Simulation summary

Mg16Ti3Si5O32 (space group Pm) by r²SCANh => calculated band gap 6.04 eV
trigonal Ti3HgB2F2 (space group No. 156) by r²SCAN+rVV10 (remark: the magnetic order is undecided) => max. atomic moment 0.97 μ_B, saturation magnetisation μ_0M_s 0.21 T, Fermi-level spin polarization magnitude 28 %, energetic preference for ferromagnetism over the lowest-lying alternative ordering 0.0 meV per magnetic atom
cubic NaBeSb (space group No. 198) by r2SCAN => calculated density 3.55 g/cm^3, formation energy ΔEcp relative to the most competing phases 162 meV atom⁻¹, cohesive energy (E_coh) 2.62 eV per atom [observed: NaBeSb (Ni2In type, P63/mmc): density = 3.71 g/cm³ (directly measured density)]
monoclinic Mn5O6 (space group No. 5) by r2SCAN => volume 11.8 A^3/atom